| Compound | Symmetry | System | Functional | Remark | Result |
|---|---|---|---|---|---|
| IrCo2Ga | No. 216 | gold on the cobalt site (next to 4 Co and 4 Ir), sublattice concentration 1/16 | r2SCAN | - | mean density of states in a window of roughly ±0.4 eV centred on EF 0.611 states/eV per atom; spin polarization near the Fermi level -51.55 %; net spin magnetic moment per cell 27.84 μB; maximum site-projected spin moment 2.022 μB |
| CaRhSn2(0 0 1) | No. 63 | thickness t = 11.2 Å | SCAN+rVV10 | doubtful: it includes the strain energy of another functional's geometry | specific surface energy 1.1 J/m² |
| Co5Pt3Pd2 | P4/mmm | Au substituting for Co (next to 4 Co, 4 Pd and 4 Pt), 10% Au | r²SCAN+rVV10 | doubtful: the cells may be in different spin or electronic states, so their differences needn't come from the stated change | mean density of states in a window of roughly ±0.4 eV centred on EF 0.759 states/eV per atom; spin polarization near the Fermi level -61.89 %; maximum site-projected spin moment 2.228 μB |
| B-vanadium pentoxide | No. 15 | chlorine on the oxygen site (site 1 of 3), Cl doping level: 3.33% | HSE06 | doubtful | net spin magnetic moment per cell 1 μB |
| α-sodium metavanadate | No. 15 | fluorine on the oxygen site (2-fold site), sublattice concentration 1/24 | r2SCAN | - | net spin magnetic moment per cell 1 μB; maximum site-projected spin moment 0.692 μB |
| MgB | R-3m | (11-20) surface, 4.7 Å film | r2SCAN | - | work function Φ 3.8 eV |
| HfTi2SiC4 | P3m1 | - | r2SCAN | - | mean atomic volume 13 Å³ per atom |
| L12 Pt3In | No. 221 | iron on the indium site, sublattice concentration 1/8 | LDA | doubtful: it includes the strain energy of another functional's geometry | substitution energy E_sub 2.4 eV |
| V2MoS6 | No. 12 | - | rVV10 | - | formation energy from the elements -0.9 eV per atom |
| Rh5Pt4(0 0 1) | No. 139 | thickness t = 3.8 Å | HSE06 | - | computed band gap 0.0 eV |
| TiV2N | No. 129 | neutral vanadium-on-titanium antisite, 32-atom supercell, elemental reference states | HSE06 | doubtful: it includes the strain energy of another functional's geometry | energy of formation 1.2 eV |
| Zr3Ga5 | Cmcm | Na substituting for Zr (9-fold site), 1 in 12 | r2SCAN | - | mean density of states in a window of roughly ±0.4 eV centred on EF 0.377 states/eV per atom |
| CoNiCu3(11-20) | No. 160 | thickness t = 6.2 Å | HSE06 | - | mean density of states in a window of roughly ±0.2 eV centred on EF 0.236 states/eV per atom; spin polarization near the Fermi level -1.38 %; maximum site-projected spin moment 2.090 μB |
| Zr3Ta2AlC2(11-20) | No. 156 | thickness t = 4.7 Å | PBEsol | - | work function Φ 3.6 eV |
| In2AlPSb2 | No. 8 | gallium on the aluminum site (next to 2 P and 2 Sb), sublattice concentration 1/6 | r2SCAN | - | substitution energy E_sub 0.3 eV |
| MoAl4 | No. 8 | zinc on the aluminum site (site 1 of 7), sublattice concentration 1/24 | r2SCAN | - | substitution energy E_sub 1.0 eV |